DFT results

chalcopyrite AgGaTe2(101)/rhombohedral Bi2Te3(0001) heterojunction
functional: r2SCAN+rVV10 with HSE06 band edges
Ev(AgGaTe2) - Ev(Bi2Te3): 0.411 eV
Ec(AgGaTe2) - Ec(Bi2Te3): 1.21 eV

orthorhombic Cu2ZnSiS4(010)/orthorhombic InS(010) heterojunction
functional: r2SCAN+rVV10 with HSE06 band edges
Ev(Cu2ZnSiS4) - Ev(InS): 0.360 eV
Ec(Cu2ZnSiS4) - Ec(InS): 1.17 eV

cubic SrSe(100)/orthorhombic Ba2ZnBi2(010) heterojunction
functional: r2SCAN+rVV10 with HSE06 band edges
Ev(SrSe) - Ev(Ba2ZnBi2): -2.58 eV
Ec(SrSe) - Ec(Ba2ZnBi2): 0.328 eV

monoclinic MgV2O6(10-1)/cubic Si(110) heterojunction, coincidence cell 4
functional: r2SCAN+rVV10 with HSE06 band edges
Ev(MgV2O6) - Ev(Si): -3.05 eV
Ec(MgV2O6) - Ec(Si): -0.185 eV

rhombohedral ZnTiO3(10-14)/cubic CdS(110) heterojunction
functional: r2SCAN+rVV10 with HSE06 band edges
Ev(ZnTiO3) - Ev(CdS): -1.48 eV
Ec(ZnTiO3) - Ec(CdS): 1.17 eV

trigonal CaCd2Sb2(0001)/cubic SrTiO3(100) heterojunction
functional: r2SCAN+rVV10 with HSE06 band edges
Ev(CaCd2Sb2) - Ev(SrTiO3): 2.76 eV
Ec(CaCd2Sb2) - Ec(SrTiO3): 0.00420 eV

Cmc21 Bi2SiO5(100) on I-4 Cu2ZnSnS4(100), fit 2
functional: r2SCAN+rVV10 with HSE06 band edges
Ev(Bi2SiO5) - Ev(Cu2ZnSnS4): -2.09 eV
Ec(Bi2SiO5) - Ec(Cu2ZnSnS4): 0.323 eV

B3 AlSb(110)/orthorhombic LiB3O5(100) heterojunction, coincidence cell 2
functional: r2SCAN+rVV10 with HSE06 band edges
Ev(AlSb) - Ev(LiB3O5): 4.52 eV
Ec(AlSb) - Ec(LiB3O5): -2.35 eV

Fm-3m Li2S(111) on P-3m1 HfS2(0001), fit 2
functional: r2SCAN+rVV10 with HSE06 band edges
Ev(Li2S) - Ev(HfS2): 0.960 eV
Ec(Li2S) - Ec(HfS2): 3.44 eV

cubic BAs(110)/cubic GaAs(110) heterojunction
functional: r2SCAN+rVV10 with HSE06 band edges
Ev(BAs) - Ev(GaAs): 0.174 eV
Ec(BAs) - Ec(GaAs): 0.623 eV

Fm-3m BaF2(111) on Pm-3m Na3OCl(100), fit 3
functional: r2SCAN+rVV10 with HSE06 band edges
Ev(BaF2) - Ev(Na3OCl): -3.72 eV
Ec(BaF2) - Ec(Na3OCl): 1.45 eV

F-43m NdPdBi(110) on P42/mnm SnO2(110)
functional: r2SCAN+rVV10 with HSE06 band edges
remark: 4f levels left out
Ev(NdPdBi) - Ev(SnO2): 3.61 eV
Ec(NdPdBi) - Ec(SnO2): 0.967 eV

orthorhombic MoO3(100)/cubic RuSe2(100) heterojunction
functional: r2SCAN+rVV10 with HSE06 band edges
Ev(MoO3) - Ev(RuSe2): -1.58 eV
Ec(MoO3) - Ec(RuSe2): 0.394 eV

palmierite-type Ba3P2O8(0001)/cubic Si(110) heterojunction
functional: r2SCAN+rVV10 with HSE06 band edges
Ev(Ba3P2O8) - Ev(Si): -0.585 eV
Ec(Ba3P2O8) - Ec(Si): 5.36 eV

rhombohedral CaCO3(10-14)/rhombohedral NaNO3(10-14) heterojunction
functional: r2SCAN+rVV10 with HSE06 band edges
Ev(CaCO3) - Ev(NaNO3): 0.577 eV
Ec(CaCO3) - Ec(NaNO3): 2.58 eV

tetragonal InGaAs2(112) [zincblende (110)]/orthorhombic AlO2H(100) heterojunction
functional: r2SCAN+rVV10 with HSE06 band edges
Ev(InGaAs2) - Ev(AlO2H): 3.57 eV
Ec(InGaAs2) - Ec(AlO2H): -3.72 eV

P63/mmc BN(0001) on R-3m RbHoO2(0001)
functional: r2SCAN+rVV10 with HSE06 band edges
remark: 4f levels left out
Ev(BN) - Ev(RbHoO2): -4.64 eV
Ec(BN) - Ec(RbHoO2): -4.18 eV

cubic ScPtSb(110)/monoclinic As2Se3(010) heterojunction
functional: r2SCAN+rVV10 with HSE06 band edges
Ev(ScPtSb) - Ev(As2Se3): 1.29 eV
Ec(ScPtSb) - Ec(As2Se3): 0.106 eV

cubic RbH(100)/hexagonal MoSe2(0001) heterojunction
functional: r2SCAN+rVV10 with HSE06 band edges
Ev(RbH) - Ev(MoSe2): 0.479 eV
Ec(RbH) - Ec(MoSe2): 2.98 eV

C2/m HgCdO2(11-1) on P3221 SiO2(01-11)
functional: r2SCAN+rVV10 with HSE06 band edges
Ev(HgCdO2) - Ev(SiO2): 2.17 eV
Ec(HgCdO2) - Ec(SiO2): -3.84 eV

orthorhombic InBr(010)/cubic Ge(100) heterojunction
functional: r2SCAN+rVV10 with HSE06 band edges
Ev(InBr) - Ev(Ge): -0.531 eV
Ec(InBr) - Ec(Ge): 0.104 eV

cubic Si(110)/M'-type GdTaO4(001) heterojunction
functional: r2SCAN+rVV10 with HSE06 band edges
remark: 4f levels left out
Ev(Si) - Ev(GdTaO4): 3.81 eV
Ec(Si) - Ec(GdTaO4): -0.674 eV

F-43m ZnTe(110) on F-43m DyNiSb(110)
functional: r2SCAN+rVV10 with HSE06 band edges
remark: 4f levels left out
Ev(ZnTe) - Ev(DyNiSb): -1.12 eV
Ec(ZnTe) - Ec(DyNiSb): 0.477 eV

hexagonal ZnO(10-10)/cubic Cs2GeF6(111) heterojunction
functional: r2SCAN+rVV10 with HSE06 band edges
Ev(ZnO) - Ev(Cs2GeF6): 4.35 eV
Ec(ZnO) - Ec(Cs2GeF6): -1.92 eV